formula & symmetry & functional & formation energy [eV/atom] \\
\hline
CsAsF6 & R-3 & r2SCAN & -2.67 \\
Ba3Mn2RuO9 & C2/m & r²SCAN+U & -2.39 \\
Mn6Co5Ge & Cmmm & r2SCAN & -0.19 \\
Sc6CoGe2 & P-62m & r2SCAN & -0.56 \\